Crystal  Symmetry  System  Theory  Remark  Result  measured
Nb2W3Cr4  P-3m1  -  r2SCAN  doubtful  density of states within about 0.2 eV of the Fermi energy 0.384 states/eV per atom  -
Co7Cu  Fm-3m  -  HSE06  -  theoretical energy band gap 0.00 eV  -
NaCl-type MgTe  -  (001) plane strained biaxially by +0.5%  r2SCANh  -  theoretical energy band gap 1.35 eV  unstrained MgTe (phase not stated): band gap = 3.6 eV
Ga2Se2Te  I41md  -1% [001] uniaxial strain  PBEsol  -  static ε_r 10.1  -
Mo2CP  P63/mmc  -  HSE06  -  average volume per atom 12.4 Å3/atom  -
InBAl3N5  R3m  -  MN15-L  -  theoretical energy band gap 1.42 eV  -
MgBeGe2As4  I-4  -  HSE06  -  m_e* 0.21 m₀  -
Pb2MgSnSe4  P2/m  -  r2SCAN  -  frequency of the lowest Γ-point optical mode (negative values denote imaginary frequencies) 32.89 cm-1  -